{"compound": "the gas-phase dissociation C2F3Cl → CF2CCl + F", "system": "parent molecule: chlorotrifluoroethylene", "method": "PBE0-D3(BJ)//ωB97X-D3(BJ)", "remark": "not checked against measurements", "bond dissociation energy (BDE) at 0 K [eV]": 4.95}
{"compound": "the gas-phase dissociation MeCN → CMe + N", "system": "parent molecule: acetonitrile", "method": "PBE0-D3(BJ)//ωB97X-D3(BJ)", "remark": "not checked against measurements", "bond dissociation energy (BDE) at 0 K [eV]": 9.17}